We ran DD-r2SCAN on gold in an interstitial position in alpha-alumina (R-3c) (net spin moment: 0 μB for charge +3, 1 μB for charge +2, metastable defect configuration for charge +2) (remark: the same atoms are lower as another defect; one vibration describes it poorly; such values missed their lab check) and found that its Huang–Rhys factor in charge state +3, starting from the geometry of charge state +2 is 29, its effective phonon energy at charge +3, +3/+2 configuration coordinate is 35 meV, its Huang–Rhys factor in charge state +2, starting from the geometry of charge state +3 is 64, its effective phonon energy at charge +2, +3/+2 configuration coordinate is 39 meV, its free-to-bound emission linewidth at 0 K (electron capture in charge state +3) is 0.78 eV and its emission linewidth at 0 K for hole capture by the +2 charge state is 0.54 eV. When the reaction SiH4 → SiH3* + H* on 2×1-reconstructed Ge(100) with both atoms of each dimer terminated by one H apiece (in-plane cell area 1.28 nm²) is calculated with rev-vdW-DF2//r2SCAN+rVV10 (remark: r2SCAN+rVV10 missed its lab check on barriers), the activation barrier from the adsorbed state is 1.69 eV and the E_TS − E(separated reactants) is 1.50 eV. When the gas-phase dissociative electron attachment e⁻ + Mo(NtBu)2(NH2)2 → Mo(NtBu)2(NH2)⁻ + NH2 is calculated with ωB97M-V//ωB97X-D3(BJ) (remark: not checked against measurements), the minimum energy thermochemically required for the reaction at 0 K is 2.32 eV. When the reaction Si-H + HF → Si-F + H2 of one molecule with one Si-H bond in a-Si:H supercell of composition H₁₂Si₁₀₈ (hydrogen atomic fraction 10%) (attack on Si at one representative 1.5 Å bond, its nearest-neighbour distances being 1.50 Å to H and 2.30, 2.30 and 2.36 Å to Si, with the outgoing H attached to 1 Si) is calculated with rev-vdW-DF2 on r2SCAN+rVV10 geometries (remark: barely checked against measurements; a learned potential made the glass; probably about 0.2 eV too low, to judge by coupled cluster on molecules), the barrier height from the molecule's lowest-energy configuration adjacent to the bond is 1.51 eV. When the reaction cyclo[C(C(C)(CH3))CHCHC(C)CHCH]* → cyclo[C(C(C)(CH3))CHCC(C)CHCH]* + H* on Ru(10-11) is calculated with RPBE//rev-vdW-DF2 (remark: not checked against measurements), the energy of reaction with all species adsorbed separately is 0.13 eV. We ran CCSD(T)//ωB97X-D3(BJ) on gaseous SiHFBr (name: bromofluorosilyl radical) (remark: not checked against measurements) and found that its vertical ionisation energy (VIE) is 9.04 eV, its vertical electron affinity is 1.40 eV, its adiabatic electron affinity E_ea is 2.21 eV and its VDE of the anion is 2.92 eV. When N on O's site in amorphous In-Ga oxide (In:Ga = 3:1) (at an O site originally bonded to Ga at 1.84 Å, Ga at 1.88 Å, In at 2.18 Å) is calculated with DD-PBE0 (remark: a learned potential made the glass; not checked against measurements, and a related check on crystals missed; one site in one model), the energy of the oxygen vacancy filling reaction with half a molecule of N₂ (defect charge 0 unfilled and -1 filled, Fermi level at the conduction band minimum, negative if favoured) is -0.13 eV and the energy of the oxygen vacancy filling reaction with half a molecule of N₂ (defect charge +2 unfilled and -1 filled, Fermi level at the conduction band minimum, negative if favoured) is -0.54 eV. We ran r²SCAN on an O atom (bonded to 2 Ga and 1 Zn; 2.70 Å from the defect) at an O vacancy holding two H (charge 0; as two H on metals; the missing O was bonded to 2 In and 1 Ga; nearest metals In at 2.0 Å, Ga at 2.0 Å, In at 2.9 Å, Ga at 3.6 Å and Ga at 3.9 Å) in glassy InGaZnO₄ (remark: such values missed their lab check; a learned potential made the glass; includes a lasting rearrangement of the glass) and found that its ¹⁷O quadrupole coupling C_Q (eQV_zz/h) is 5.27 MHz and its η (EFG) is 0.73. When In₂Zr (I4₁/amd) (at the r2SCAN equilibrium geometry) is calculated with r2SCAN + SOC, the ⟨v_F⟩ is 6.02 ×10⁵ m/s. We ran HISS on V_O near the m-HfO₂(001)/a-SiO₂ interface (0.7 Å into the monoclinic HfO2 from interface 1, total charge +1, reaction: H in the O vacancy → the vacancy + H on a nearby anion) (remark: one path at one site in one model; the end is hardly a minimum; not checked against measurements) and found that its E_a,rev is 0.03 eV and its ΔE = E_final − E_initial is 3.60 eV. When a-Al₂O₃/a-SiO₂ interface with a nearby oxygen vacancy (5.2 Å into the amorphous Al2O3 from interface 1, total charge +1, reaction: H in the O vacancy → the vacancy + H on a nearby anion) is calculated with r²SCAN (remark: one path at one site in one model; the products have a lower arrangement; only H's modes are counted, with one too many at the saddle; not checked against measurements), the ZPE correction to E_a,fwd with ordinary hydrogen (protium) is 0.068 eV, the zero-point energy correction to the forward activation energy, with deuterium is 0.048 eV, the ΔE_ZPE,rev (H) is -0.042 eV, the zero-point vibrational energy correction to the reverse activation barrier, deuterium isotope is -0.030 eV, the ZPE correction to ΔE_rxn with ordinary hydrogen (protium) is 0.111 eV and the ΔZPE of reaction for D is 0.078 eV. When a single W adatom on 1 ML pseudomorphic Pd/Mo(110) is calculated with r2SCAN+rVV10 (remark: the adatom is metastable, as it's lower once it enters or rearranges the surface; the added element's arrangement is assumed), the adatom–Pd bond length (shortest) at the most stable site is 2.38 Å, the elevation above the unadsorbed surface's outermost atom at the energetically lowest site is 1.50 Å, the Bader charge at the most stable site is 0.70 e and the abs(m_s) of the adatom from Hirshfeld partitioning, lowest-energy adsorption site is 1.44 μB. We ran LC-ωPBE-D3(BJ)/SMD//B3LYP-D4 on the aqueous cleavage of the Si-O bond of Si(OSiH3)2Cl-OSiH3 (a cluster model of SiO2) by H3PO4 (3 further explicit waters, etchant at 1 mol/L, associative path) (remark: this method missed its lab check) and found that its Gibbs free energy of activation ΔG‡ at 25 °C for the greatest climb from the reactants or any previously reached minimum is 72.9 kJ/mol and its log10 k (Eyring, per bond, k in s⁻¹, 25 °C, 1 M etchant) is 0.0. We ran r2SCAN+rVV10 on Pca2_1 ZrO₂:(Gd,Ti) with 6.25% Gd and 3.12% Ti on the cation sublattice and 1.56% charge-compensating V_O on the O sublattice (zero pressure, one Zr₂₉Gd₂TiO₆₃ SQS) (remark: not checked against measurements; uncertain, as one strain is very soft) and found that its bulk modulus (Voigt–Reuss–Hill average) is 204 GPa and its shear modulus (Voigt–Reuss–Hill average) is 97 GPa. We ran r2SCAN+rVV10 on a Si atom (bonded to 3 H and N; one of 3 alike) of intact adsorbed trisilylamine on bare Si(100) slab with p(2×2) dimer buckling (adsorbed at a surface density of 0.85 × 10¹⁴ per cm²) (remark: at best metastable, as a reacted form is lower) and found that its shortest Si–H bond is 1.47 Å, its longest Si-H bond distance is 1.48 Å, its Si–N bond length is 1.82 Å and its vertical offset Δz from the highest non-H atom of the pre-adsorption surface is 2.5 Å. We ran ωB97M-V//ωB97X-D3(BJ) on bond scission in a free SiH₂(C₂H₄) molecule to form SiH₂ and C₂H₄ (remark: not checked against measurements) and found that its ΔE_diss(0 K) is 1.88 eV.